DFT results

With HSE06, we obtain for ZnIn2SeS3 (Cm, monoclinic) a calculated smallest direct gap of 2.245 eV.

Calculations on AlSnO3 (P-31m, trigonal) with DSH+SOC yield a calculated smallest direct gap of 4.743 eV.

With M08-SO, we obtain for HfZrPtS6 (P3m1) (+1.5% biaxial strain in the (0001) plane) a calculated smallest direct gap of 4.210 eV.

Calculations on RbLi2BiBr3Cl3 (P1) (-1% biaxial strain in the (100) plane) with evGW0@r2SCAN yield a calculated smallest direct gap of 6.040 eV.

Calculations on CaOCl (C2/m, monoclinic) with r2SCAN+rVV10 yield a calculated smallest direct gap of 3.820 eV.

Calculations on silicon ditelluride (SiTe2) (P2_1/c, monoclinic) with HSEsol+SOC yield a calculated smallest direct gap of 1.716 eV.

With PBEsol, we obtain for Hg2Zn2S3Se (R3m, rhombohedral) a calculated smallest direct gap of 0.167 eV.

With LDA (VWN), we obtain for Cs2PoI6 (I4/m, tetragonal) a calculated smallest direct gap of 1.631 eV.